Calculated properties

We ran r²SCAN on the (110) face of tetragonal FeHf₅Mn₄ in P4/mmm, No. 123 (8.8 Å film) and found that its E_surf is 1.68 J m⁻².
Measurements on the (001) surface of NaCl (Fm-3m) find a surface energy of 0.3 J/m² ((001) face, extrapolated to 0 K, cleavage or contact angle). When the (001) face of sodium chloride (NaCl) (11.2 Å film) is calculated with MS2, the E_surf is 0.20 J m⁻².
When the (010) surface of Cd4HgS3Se2 in Imm2 (10.5 Å film) is calculated with PET-MAD-S 1.6 (machine-learned potential), the E_surf is 0.37 J m⁻².
We ran r2SCAN+SOC on the (100) face of tetragonal Ca₂InIr₂ in P4/mbm, No. 127 (10.3 Å film) (remark: doubtful: it includes the strain energy of another functional's geometry) and found that its E_surf is 1.11 J m⁻².
When the (110) surface of KCuH2 in C2/m (16.6 Å film) is calculated with PBEsol, the E_surf is 0.46 J m⁻².
When the (110) face of fluorite-type PtSn₂ in Fm3̄m, No. 225 (9.1 Å film) is calculated with vdW-DF3-opt1 (remark: doubtful: it includes the strain energy of another functional's geometry), the E_surf is 0.75 J m⁻².
When the (001) face of monoclinic Cu₂GePd₆ in C2/m, No. 12 (15.4 Å film) is calculated with PET-OMat-S (machine-learned potential), the E_surf is 1.65 J m⁻².
When the (110) face of magnesium metasilicate post-perovskite in Cmcm, No. 63 (5.2 Å film) is calculated with rigid-ion Morse (force field), the E_surf is 1.37 J m⁻².
When the (100) surface of Pt4CuGa in C2/m (22.0 Å film) is calculated with HSE06 (remark: doubtful: it includes the strain energy of another functional's geometry), the E_surf is 1.81 J m⁻².
When the (001) face of monoclinic C₂Nb₂V in C2/m, No. 12 (5.5 Å film) is calculated with optB88-vdW (remark: doubtful: it includes the strain energy of another functional's geometry), the E_surf is 2.72 J m⁻².
When the (110) face of tetragonal CuTaZn₂ in P4/mmm, No. 123 (3.9 Å film) is calculated with PBEsol, the E_surf is 1.83 J m⁻².
When the (110) face of cubic Al₂Pd in Fm3̄m, No. 225 (6.2 Å film) is calculated with HSE06 (remark: doubtful: it includes the strain energy of another functional's geometry), the E_surf is 1.39 J m⁻².
When the (11-20) surface of Pb4SSe2Te in R3m (4.3 Å film) is calculated with PBEsol, the E_surf is 0.26 J m⁻².
We ran PBEsol on the (112̄0) face of trigonal La₃N₂S in P3̄m1, No. 164 (9.5 Å film) and found that its E_surf is 1.20 J m⁻².
When the (101̄0) face of hexagonal Al₃Mg₂Rh in P6₃/mmc, No. 194 (4.5 Å film) is calculated with HSE06 (remark: doubtful: it includes the strain energy of another functional's geometry), the E_surf is 1.09 J m⁻².
We ran HSE06 on the (112̄0) face of hexagonal CHf₂Si in P6₃/mmc, No. 194 (8.1 Å film) (remark: doubtful: it includes the strain energy of another functional's geometry) and found that its E_surf is 2.35 J m⁻².
When the (100) face of tetragonal Fe₂LuSi₂ in I4/mmm, No. 139 (3.9 Å film) is calculated with HSE06 (remark: doubtful: it includes the strain energy of another functional's geometry), the E_surf is 1.21 J m⁻².
We ran SCAN+rVV10 on the (112̄0) face of trigonal CaO₆Ru₂ in P3̄1m, No. 162 (5.2 Å film) (remark: doubtful: it includes the strain energy of another functional's geometry) and found that its E_surf is 0.88 J m⁻².
We ran r²SCAN on the (100) face of tetragonal CoFe₅Mn₂ in I4mm, No. 107 (9.8 Å film) (remark: doubtful) and found that its E_surf is 2.16 J m⁻².
We ran TM on the (010) face of monoclinic N₃ScW in P2₁/m, No. 11 (3.5 Å film) (remark: doubtful: it includes the strain energy of another functional's geometry) and found that its E_surf is 1.33 J m⁻².
We ran PET-OMAD-S (machine-learned potential) on the (100) face of tetragonal SbScTe in I4/mmm, No. 139 (10.3 Å film) and found that its E_surf is 0.65 J m⁻².
We ran BLYP on the (101̄0) face of hexagonal AuIn₂La₃Mg₃ in P6̄2m, No. 189 (19.9 Å film) (remark: doubtful: it includes the strain energy of another functional's geometry) and found that its E_surf is 0.80 J m⁻².
When the (0001) face of rhombohedral Ag₄Al₂Mg in R3̄m, No. 166 (20.8 Å film) is calculated with HSE06 (remark: doubtful: it includes the strain energy of another functional's geometry), the E_surf is 0.64 J m⁻².
When the (001) face of orthorhombic NbPRu in Pnma, No. 62 (14.3 Å film) is calculated with r²SCAN, the E_surf is 2.74 J m⁻².